crystal  case  theory  Au-C bond length (4 nearest C atoms) [angstrom]  stretching force constant between gold and each of its 4 nearest carbon atoms [eV/Å²]
diamond (C)  substitutional Au dopant, neutral, 3 unpaired electrons  DFT-r2SCAN  1.91  23.5